First-principles data

r²SCAN run on Mn9As3Te4 (space group I-4m2) (remark: the magnetic order is undecided) finished: magnetization M = 0.3 Bohr magnetons per atom
r²SCAN run on magnesium antimonide (space group P2/m) finished: magnetization M = 0.0 Bohr magnetons per atom
r2SCAN+rVV10 run on ZrRb2F5 (space group P4/mmm) (remark: the magnetic order is undecided) finished: magnetization M = 0.1 Bohr magnetons per atom
r2SCAN+U run on V3Nb4TiO10 (space group C2/c) finished: magnetization M = 0.0 Bohr magnetons per atom
r²SCAN run on AlCaN (space group P4/nmm) finished: magnetization M = 0.0 Bohr magnetons per atom
r2SCAN+rVV10 run on MoV2O8 (space group Cmm2) finished: magnetization M = 0.0 Bohr magnetons per atom
r²SCAN run on MgBe3S4 (space group I-42m) finished: magnetization M = 0.0 Bohr magnetons per atom
r²SCAN run on 1T-lithium titanium disulfide (remark: the magnetic order is undecided) finished: magnetization M = 0.2 Bohr magnetons per atom
r2SCAN+U run on Pd2NiCdO6 (space group Cmmm) finished: magnetization M = 0.0 Bohr magnetons per atom
HSE run on Ga3SbP2 (space group Imm2) finished: magnetization M = 0.0 Bohr magnetons per atom
r²SCAN run on scandium dioxide (space group Immm) finished: magnetization M = 0.0 Bohr magnetons per atom
r2SCAN+rVV10 run on Ga5CsTe8 (space group I-4m2) finished: magnetization M = 0.0 Bohr magnetons per atom
r2SCANh run on sodium perrhenate (space group P-1) finished: magnetization M = 0.0 Bohr magnetons per atom
HSE run on ordered Sn0.125Ge0.5Si0.375 (space group I-42m) finished: magnetization M = 0.0 Bohr magnetons per atom
HSE run on InCu2BS4 (space group I-4) finished: magnetization M = 0.0 Bohr magnetons per atom
r2SCAN+U run on Cu4Sr3O8 (space group P21/c) finished: magnetization M = 0.0 Bohr magnetons per atom